First-principles data

| Compound | Symmetry | System | Theory | Remark | Result |
|---|---|---|---|---|---|
| a-InGaZnO (In:Ga:Zn = 5:1:6) | - | H atom (neighbours In at 1.71 Å (which has 3 O), In at 2.25 Å (5 O), In at 2.45 Å (5 O); nearest O at 2.37 and 2.60 Å) at an O vacancy holding one H (charge +1; as H on metal; the missing O was bonded to 4 In; nearest metals In at 1.9 Å, In at 2.3 Å, In at 2.3 Å, In at 2.4 Å and In at 3.8 Å) | HSE06 on r2SCAN geometries | such values missed their lab check, which had only other elements; a learned potential made the glass | ²H quadrupole coupling constant C_Q 0.064 MHz; EFG tensor asymmetry 0.15 |
| Ir + Tl system (two neutral atoms in free space) | - | lowest electronic state found, relative to the separate atoms | scalar-relativistic Hartree-Fock | not checked against measurements | pair potential V(r) at r = 0.45 Å 8160.0 eV; pair potential V(r) at r = 0.5 Å 5653.1 eV; pair potential V(r) at r = 0.6 Å 2937.6 eV; pair potential V(r) at r = 0.7 Å 1646.2 eV; pair potential V(r) at r = 0.8 Å 963.3 eV; pair potential V(r) at r = 0.9 Å 583.4 eV |
| (001)-oriented ferroelectric BaTiO3 film (P4mm) sandwiched between short-circuited nickel-terminated NiAl(001) electrodes | - | 16 cation planes thick, ending in TiO2 below and BaO above, CsCl-type NiAl strained to fit the film, abrupt single-domain model, polarized toward the top interface | r2SCAN+rVV10 | not checked against measurements; a band edge is near the Fermi level in r2SCAN+rVV10, so carriers may spill into the film | P_z(film center)/P_z(bulk) 99 % |
| GaN | - | germanium-for-gallium substitution complexed with a vacant gallium site, charge -1, spin 1/2, about Cs symmetry, nucleus: N with 4 Ga at 1.94 to 1.97 Å, 2.97 Å from the atom with the most spin | PBEsol on HSE06 geometries | - | ¹⁴N isotropic hyperfine coupling constant 3.22 MHz; axial part b of the ¹⁴N hyperfine interaction (A∥ = a_iso + 2b) 2.26 MHz; C_Q(¹⁴N) 0.09 MHz; spin density integrated over the atom's Voronoi cell 0.042 electrons |
| As(SiH3)3 → As(SiH3)2 + SiH3 (gas phase) | - | - | B2GP-PLYP-D3(BJ)//ωB97X-D3(BJ) | not checked against measurements | BDE(0 K) 2.88 eV |
| hydroxylated α-Al2O3(1-102), with 4.1 terminal OH and 4.1 bridging OH per nm² | - | recoil ejection of OH from the surface, kick along the outward normal to the group OH as a whole, which has 1 O-Al bond to the surface and whose O lies 0.75 Å below the highest atom, 1.22 nm² cell at 0 K | r2SCAN molecular dynamics | not checked against measurements | kinetic energy left in the outward centre-of-mass motion of OH once free of the surface, estimated for a recoil of 6.946 eV 0.01 eV; kinetic energy left in the outward centre-of-mass motion of OH once free of the surface, estimated for a recoil of 7.328 eV 0.42 eV; kinetic energy left in the outward centre-of-mass motion of OH once free of the surface, estimated for a recoil of 8.966 eV 2.13 eV |
| bixbyite In2O3 | - | fluorine-for-oxygen substitution complexed with a zinc-for-indium substitution, charge 0, on the In site with 6 O at 2.13 to 2.23 Å | r2SCAN | - | avg. Bader charge (2 O sites, 2.2 Å from defect center) -1.28 e; net Bader charge of one oxygen atom located 2.4 Å from the centre of the defect -1.28 e; net Bader charge of one oxygen atom located 2.7 Å from the centre of the defect -1.28 e; avg. Bader charge (2 In sites, 2.7 Å from defect center) 1.95 e; net Bader charge of one indium atom located 3.1 Å from the centre of the defect 1.96 e; net Bader charge of one oxygen atom located 3.1 Å from the centre of the defect -1.28 e |
| gaseous 4-ClC6H4NH2⁺ | - | doublet, cation of: 4-chloroaniline | ωB97X-D3(BJ) | - | lowest Hirshfeld spin population on one C atom that bears no H 0.12; highest Hirshfeld spin population on one C atom that bears no H 0.25; min. Hirshfeld spin on one CH group -0.02; max. Hirshfeld spin population per CH group 0.14; Hirshfeld ρ_s(Cl) 0.13 |
| CH3C(N)NC(CH2)CH2 adsorbed on Cu(111) | - | - | r2SCAN+rVV10//rev-vdW-DF2 | the same calculation in rev-vdW-DF2 missed its lab check | E_form (ref. CH4(g), NH3(g), H2(g)) 6.97 eV |
| SiN(CH3)2 adsorbed on Si-terminated Mo3Si(110) | - | - | RPBE//rev-vdW-DF2 | the same calculation in rev-vdW-DF2 missed its lab check | reaction energy of formation from gaseous CH4, NH3, SiH4 and H2 1.87 eV |
| cubic OsAl | Pm-3m, cubic | disorder due to antisite defects, long-range order parameter 0.00, where 1 is ordered and 0 random | r2SCAN on PBEsol geometries | run without spin, though such a defect may be magnetic; the lattice partly rebuilt itself on relaxing; a cell changed shape, which a film might not allow | approximate percentage of the projected density of states at E_F on Al atoms 3 %; approximate percentage of the projected density of states at E_F on Os atoms 97 % |
| the gas-phase reaction cyclo[CH2CH2CH2CHCH] → cyclo[CH2CH2CHCHCH] + H | - | - | a collision-limit estimate on r2SCAN-D4//PBE0-D3(BJ) with Lindemann falloff | not checked against measurements | upper bound on the rate constant as log10(k/s⁻¹), 300 °C, 100 Pa N2 -12.5 |